Computed values

compound  symmetry  case  functional  remark  result  expt.
Hf3MoC4  Pm-3m  -  DFT (PBE)  -  energy of formation -0.68 eV/atom  -
Cu2SSe  P3m1  uniaxially strained by -0.75% along [0001]  DFT-LDA  -  density of states within about 0.4 eV of the Fermi level 0.354 states/eV per atom  -
rock-salt SrO  Fm-3m  +1% uniaxial strain along [001]  HSE06@PBE  -  theoretical band gap 4.99 eV  unstrained SrO (Fm-3m): band gap = 5.7 eV
Hf3Ti3C4  P3m1  -  PET-OMAD-S (machine-learned potential)  -  lowest optical phonon at the zone centre (negative if imaginary) -35.68 cm⁻¹  -
SnSSe  -  atomically thin sheet  DFT (PBE)  -  lattice constant a 3.790 Å; lattice constant b 6.550 Å; mean distance to the nearest neighbour 2.652 Å; height between the outermost atoms 3.256 Å  -
Al2SeS  R3m  -  PET-OMAD-S+D3(BJ) (machine-learned potential)  -  shear modulus (Hill average) 24.15 GPa; Young's modulus (Hill average) 59.77 GPa; elastic constant C11 104.2 GPa; elastic constant C12 31.05 GPa; elastic constant C13 12.28 GPa; elastic constant C33 50.24 GPa  -
SrCaBr4  P4/nmm  -  DFT-LDA  -  hole mass (harmonic mean over directions) 1.330 m_e  -
MgIn2GeO6  P-6m2  -  DFT-LDA  -  density 6.095 g/cm³; mean distance to the nearest neighbour 1.941 Å; lattice constant a 3.405 Å; lattice constant c 11.47 Å; mean distance from the Mg site to its 5 nearest neighbours 1.994 Å  -
VW2MoSi8  P2/m  -  SCAN  -  density of states within about 0.4 eV of the Fermi level 0.239 states/eV per atom  -
GeSSe  -  atomically thin sheet  PET-OMat-S (machine-learned potential)  -  energy of formation -0.16 eV/atom  -
tetragonal NiZn  -  -  DFT (PBE)  -  density of states within about 0.2 eV of the Fermi level 0.311 states/eV per atom; mean Fermi velocity 7.260 10⁵ m/s  -
Ru4GeSi3  R3  -  DFT (PBEsol)  -  theoretical smallest direct gap 0.278 eV  -
KPb2PCl2  P-6m2  at a pressure of 8 GPa  PBE+D3(BJ)  -  volume 24.5 Å³/atom  -
rock-salt TiN  Fm-3m  -  DFT (PBEsol)  -  density of states within about 0.2 eV of the Fermi level 0.404 states/eV per atom; mean Fermi velocity 7.330 10⁵ m/s; shear modulus (Hill average) 200.5 GPa; Young's modulus (Hill average) 492.9 GPa; elastic constant C11 646.2 GPa; elastic constant C12 132.0 GPa  shear modulus = 173 GPa (Brillouin scattering), Young's modulus = 450 GPa (298 K), C11 = 631 GPa (cubic), C12 = 165 GPa (cubic)
Hf2ZrSnO8  Pmm2  -  SevenNet-0 (machine-learned potential)  without LO-TO splitting  top optical phonon 658 cm-1  -
LaNiGa2  Cmmm  under biaxial strain of +0.75% in the (001) plane  DFT-LDA  -  density of states within about 0.2 eV of the Fermi level 0.707 states/eV per atom; energy relative to the unstrained cell 0.944 meV/atom; mean in-plane stress, positive in tension 1.348 GPa  -
KMgSb  P4/nmm  -3% biaxial strain in the (001) plane  DFT-LDA  doubtful  lowest optical phonon at the zone centre (negative if imaginary) 77.39 cm⁻¹  -
TiAl3-type TaGa3  -  biaxially strained by +2% in the (001) plane, cell otherwise fixed  MS2  -  theoretical band gap 0.00 eV  -
Sn2BiTaO6  Pmm2  -  r2SCAN+rVV10  doubtful  hole mass (harmonic mean over directions) 0.744 m_e  -
LuFe9Ge2  I41/amd  -  DFT (PBE)  -  energy of formation -0.12 eV/atom  -
Ta3TiC4  Pmmm  under uniaxial strain of +3% in the [010] direction, other dimensions fixed  DFT (PBE)  -  energy relative to the unstrained cell 19.29 meV/atom; uniaxial stress, positive in tension 17.98 GPa  -
EuZrSe3  Pnma  -  PBE+U  -  largest spin moment on one atom 6.730 μB  -
Hf3Ta2S2Se8  Cm  under biaxial strain of +2% in the (010) plane  PBE+D3(BJ)  -  volume 23.1 Å³/atom  -
CrWN2  Imm2  -  DFT (PBE)  -  volume 9.5 Å³/atom  -